Computed values

Q: What does PBE give for the point defect La$_{\mathrm{Ba}}$ in In$_2$SrBaO$_5$ (Cc) (1/4 substitution)?
A: The lattice constant a is 17.36 Å, the lattice constant b is 6.168 Å, the lattice constant c is 5.971 Å, the mean distance from the doped site to its 8 nearest neighbours is 2.671 Å and the change in volume per atom is -0.301 %.

Q: What does PET-OMat-S (machine-learned potential) give for Ga$_4$InAlN$_6$ (Cmm2) (remark: doubtful: it includes the strain energy of another functional's geometry)?
A: The energy of mixing from AlGa2N3 and InGa2N3 in the Fmm2 structure is 40.92 meV/atom.

Task: estimate the PBEsol result for NiRuSi$_4$(101) (P4/mmm) (d$_{slab}$ = 6.4 Å).
Answer: work function 5.07 eV

Q: What does LDA give for a sheet of Sb2Se3 (Pnma) (2 layers)?
A: The hole mass (harmonic mean over directions) is 0.716 m_e.